Simulation summary

crystal & space group & theory & remark & magnetization M [μ_B/atom] \\
\hline
B32 LiIn & - & r2SCAN meta-GGA & - & 0.00 \\
trigonal MgScSe$_{2}$ & P-3m1 & r2SCAN meta-GGA & - & 0.00 \\
tetragonal NH$_{4}$NiBr$_{3}$ & I4/mcm & r2SCAN meta-GGA & - & 0.00 \\
trigonal Rb$_{2}$ZrSe$_{6}$ & P3 & r²SCAN+rVV10 & - & 0.00 \\
rhombohedral CoAl$_{2}$CrO$_{6}$ & R3 & r²SCAN+U & - & 0.00 \\
triclinic Os$_{3}$C$_{4}$O$_{4}$Br$_{8}$ & P1 & r²SCAN+rVV10 & the magnetic order is undecided & 0.11 \\
CeFe4Ni8 & I4/mmm, #139 & r2SCAN meta-GGA & - & 1.16 \\
orthorhombic NaOH & Pna2$_{1}$ & DFT (PBE) & - & 0.00 \\
rhombohedral RbAgPd$_{2}$F$_{6}$ & R32 & HSE06 hybrid DFT & - & 0.00 \\
orthorhombic K$_{4}$Au$_{2}$Te & Cmmm & r2SCAN meta-GGA & - & 0.00 \\
LiAlTe2 & I-42d & HSE06 hybrid DFT & - & 0.00 \\
NaBiO2 & C2/c & r²SCANh & - & 0.00 \\